First-principles data

An O atom (bonded to 2 In and 1 Ga; 3.80 Å from the defect) at interstitial H (charge -1; as a hydroxyl; nearest metals Ga at 2.4 Å, In at 2.6 Å, In at 2.6 Å, Zn at 3.0 Å and Ga at 3.2 Å) in amorphous InGaZnO4 cooled from the melt at 270 K/ps was studied in HSE06 on r2SCAN geometries (remark: such values missed their lab check; a learned potential made the glass; it may ionize in a larger cell; metals trap two of the electrons, and in HSE06 such forms are almost never as stable as charge +1; includes a lasting rearrangement of the glass), where its NQCC C_Q for ¹⁷O equals 4.74 MHz.